GGA-PBEsol run on Sn2GeSi5 (P-42m) finished: lowest ω_opt(Γ) (< 0 if imaginary) = 66.35 cm⁻¹
LAK run on CaCuTeF (P4/nmm), -0.75% biaxial strain in the (001) plane finished: atomic volume = 19.4 Å3/atom